Task: estimate the DFT (PBEsol) result for Cl substituting for O (4-fold site) in Mg2BiVO6 (space group Cmcm) (1 in 24).
Answer: substitution energy E<sub>sub</sub> 3.33 eV

Q: What does PET-OMAD-S (machine-learned potential) give for SnAs (space group R3m, rhombohedral) (remark: doubtful: it includes the strain energy of another functional's geometry)?
A: The ΔE<sub>f</sub> is -0.01 eV/atom.

Task: estimate the HSE06 hybrid DFT result for the (001) surface of CsTl2NbTe4 (space group I-42m) (4.5 Å film).
Answer: mean nearest-neighbor separation 2.969 angstrom, film thickness (nucleus to nucleus) 2.765 angstrom and minimum interatomic distance 2.610 angstrom

Q: What does optB86b-vdW give for AgLi2AsTe4 (space group I-42m) (remark: doubtful: the gap is so narrow that the bands may be crossed or inverted)?
A: The computed band gap E<sub>g</sub> is 0.10 eV.

Task: estimate the DFT (PBEsol) result for La incorporated on the Gd sublattice in M'-GdTaO<sub>4</sub> (1/4 substitution).
Answer: total spin magnetic moment of the cell 21 μB and largest single-site spin moment (m<sub>max</sub>) 6.873 μB

Q: What does DFT-LDA give for a neutral Pd vacancy in PtPd6Cu (space group Fm-3m) (32-atom cell)?
A: The DOS near E<sub>F</sub> (about ±0.4 eV) is 1.389 states/eV per atom.

Task: estimate the HSE06 hybrid DFT result for Sb incorporated on the Se sublattice (site 2 of 6) in BiAs<sub>3</sub>Se<sub>6</sub> (space group P2<sub>1</sub>/m, monoclinic) (1/24 substitution) (remark: doubtful: it includes the strain energy of another functional's geometry).
Answer: substitution energy E<sub>sub</sub> 1.26 eV

Q: What does DFT (PBEsol) give for the (101) surface of Zr4TiZn (space group P4/mmm) (6.0 Å film)?
A: The vacuum work function is 3.58 eV.

Q: What does DFT (PBEsol) give for the (100) surface of Ir2CoNi (space group I-4m2) (5.4 Å film)?
A: The mean nearest-neighbor separation is 2.507 angstrom, the film thickness (nucleus to nucleus) is 3.503 angstrom and the minimum interatomic distance is 2.502 angstrom.

Task: estimate the vdW-DF3-opt1 result for the (010) Hf<sub>2</sub>TiC<sub>2</sub> surface (space group C2/m, monoclinic) (9.2 Å thin film).
Answer: computed band gap E<sub>g</sub> 0.00 eV

Q: What does r2SCAN+SOC give for SrCa3Zn8 (space group P3m1)?
A: The DOS near E<sub>F</sub> (about ±0.4 eV) is 0.436 states/eV per atom.

Task: estimate the r2SCAN meta-GGA result for Pt incorporated on the Y sublattice in YB<sub>6</sub> (space group Pm-3m, cubic) (1/4 substitution).
Answer: DOS near E<sub>F</sub> (about ±0.4 eV) 0.099 states/eV per atom

Q: What does r2SCAN meta-GGA give for Zn3HgSe2Te2 (space group Cm)?
A: The calculated density is 6.204 g/cm3, the mean nearest-neighbor separation is 2.539 angstrom, the a is 8.512 angstrom, the unit-cell parameter b is 8.515 angstrom, the c is 12.69 angstrom and the angle β between the conventional lattice vectors a and c is 109.5 °.

Q: What does r2SCAN+rVV10 give for IrRuNi<sub>6</sub>Ge<sub>2</sub>Si<sub>6</sub> (space group R3, rhombohedral) (remark: doubtful: it includes the strain energy of another functional's geometry)?
A: The ΔH<sub>mix</sub> relative to RuNi<sub>3</sub>GeSi<sub>3</sub> (R3) and IrNi<sub>3</sub>GeSi<sub>3</sub> (R3) is -2.680 meV per atom.

Task: estimate the r2SCAN+rVV10 result for Sb incorporated on the Fe sublattice in cubic SrFeO<sub>3</sub> (1/7 substitution).
Answer: DOS near E<sub>F</sub> (about ±0.4 eV) 0.143 states/eV per atom, spin polarization P close to the Fermi level 16.59 %, total spin magnetic moment of the cell 24.94 μB and largest single-site spin moment (m<sub>max</sub>) 3.457 μB

Q: What does DFT (PBEsol) give for a (001) film of PaCl<sub>4</sub> (ca. 8 Å thick, outermost chlorine exchanged for fluorine) (remark: doubtful)?
A: The vacuum work function is 4.90 eV.

Q: What does r2SCAN meta-GGA give for Cd incorporated on the Ga sublattice in Ti<sub>4</sub>GaSiC<sub>2</sub> (space group P-6m2, hexagonal) (1/4 substitution)?
A: The DOS near E<sub>F</sub> (about ±0.4 eV) is 0.374 states/eV per atom.

Task: estimate the r2SCAN meta-GGA result for elpasolite Rb<sub>2</sub>NaErF<sub>6</sub>.
Answer: largest single-site spin moment (m<sub>max</sub>) 2.917 μB

Task: estimate the DFT-LDA result for a neutral Ge interstitial in Sc<sub>3</sub>Ge<sub>4</sub> (space group Cmcm, orthorhombic) (periodic cell with 42 atoms).
Answer: DOS near E<sub>F</sub> (about ±0.4 eV) 0.376 states/eV per atom

Q: What does DFT (PBEsol) give for Ag<sub>4</sub>Au<sub>2</sub>Cu (space group Immm, orthorhombic)?
A: The DOS near E<sub>F</sub> (about ±0.4 eV) is 0.263 states/eV per atom, the Hill-averaged shear modulus G<sub>H</sub> is 33.54 GPa, the Young's modulus (Voigt–Reuss–Hill average) is 93.17 GPa, the highest phonon frequency at q = 0 for the cell used in the calculation is 185.3 cm⁻¹, the Poisson's ratio (Voigt–Reuss–Hill average) is 0.389 and the v<sub>L</sub> (polycrystal) is 3.748 km s⁻¹.

Q: What does DD-RSH-CAM give for Li2ZnSiS4 (space group C2)?
A: The E<sub>onset</sub> (α = 10 μm⁻¹) is 5.851 eV, the reflectance at 589 nm is 13.56 %, the n(589 nm) is 2.166, the 589 nm extinction coefficient is 0.000, the n(193 nm) is 3.520 and the 193 nm extinction coefficient is 0.749.

Q: What does r2SCAN meta-GGA give for CaAu2GeS2Se2 (space group C2)?
A: The electron effective mass is 0.33 m_e.

Task: estimate the PET-OMat-S (machine-learned potential) result for In incorporated on the Bi sublattice (site 4 of 4) in Bi<sub>8</sub>Te<sub>3</sub> (space group C2/m, monoclinic) (1/24 substitution) (remark: doubtful: it includes the strain energy of another functional's geometry).
Answer: substitution energy E<sub>sub</sub> 0.65 eV

Task: estimate the DFT-LDA result for Cu<sub>4</sub>TlIn<sub>3</sub>Te<sub>8</sub> (space group C2, monoclinic) (remark: doubtful: it includes the strain energy of another functional's geometry).
Answer: ΔE<sub>f</sub> -0.09 eV/atom

Task: estimate the r2SCAN meta-GGA result for the (100) surface of CoTe2 (space group C2/m) (9.6 Å film).
Answer: mean nearest-neighbor separation 2.485 angstrom, film thickness (nucleus to nucleus) 8.233 angstrom and minimum interatomic distance 2.425 angstrom

Q: What does M06-2X give for hexagonal Gd<sub>2</sub>O<sub>3</sub> (space group P-3m1, trigonal)?
A: The computed largest gap near E<sub>F</sub> is 7.527 eV, the computed energy separation between the highest filled and lowest empty states is 7.527 eV and the largest single-site spin moment (m<sub>max</sub>) is 6.859 μB.
Experimentally, Gd2O3 (Ia-3) has a band gap of 5.2 eV.

Task: estimate the vdW-DF result for the (110) Sc<sub>2</sub>PtSn surface (space group P4/mmm, tetragonal) (9.3 Å thin film) (remark: doubtful: it includes the strain energy of another functional's geometry).
Answer: surface energy γ 0.85 J/m^2

Q: What does PET-OMat-S+D3(BJ) (machine-learned potential) give for Pt<sub>2</sub>IBr<sub>2</sub>Cl<sub>3</sub> (space group Cc, monoclinic)?
A: The Hill-averaged shear modulus G<sub>H</sub> is 9.56 GPa, the Young's modulus (Voigt–Reuss–Hill average) is 24.67 GPa, the highest phonon frequency at q = 0 for the cell used in the calculation is 328.7 cm⁻¹, the ΔH<sub>mix</sub> relative to PtI<sub>2</sub>Br (C2/c) and PtBrCl<sub>2</sub> (C2/c) is 6.101 meV per atom, the Poisson's ratio (Voigt–Reuss–Hill average) is 0.291 and the v<sub>L</sub> (polycrystal) is 2.304 km s⁻¹.

Task: estimate the optB88-vdW result for a neutral N interstitial in cubic Hf<sub>3</sub>N<sub>4</sub> (space group I-43d, cubic) (28-atom cell, N-rich growth conditions) (remark: doubtful: it includes the strain energy of another functional's geometry).
Answer: defect formation energy 4.00 eV

Q: What does HSE06 hybrid DFT give for Sr<sub>6</sub>SiGeN<sub>6</sub> (space group R3, rhombohedral) (remark: doubtful: it includes the strain energy of another functional's geometry)?
A: The ΔH<sub>mix</sub> relative to Sr<sub>3</sub>GeN<sub>3</sub> (R-3) and Sr<sub>3</sub>SiN<sub>3</sub> (R-3) is -6.957 meV per atom.

Task: estimate the r2SCAN meta-GGA result for a neutral Ga vacancy (14-fold site) in YGa3Al2 (space group P-3m1) (36-atom cell).
Answer: DOS near E<sub>F</sub> (about ±0.4 eV) 0.324 states/eV per atom

Q: What does r2SCAN meta-GGA give for a neutral As monovacancy in Ba<sub>2</sub>HgAsBi (space group Cc, monoclinic) (30-atom host supercell, chemical potentials taken from the elemental phases) (remark: doubtful)?
A: The defect formation energy is 1.48 eV.